Computed values

We ran an estimate of the branch point (r²SCAN) on Ga2MgSiN4 (space group Pmn21) and found that its EBP − E_VBM is 2.44 eV.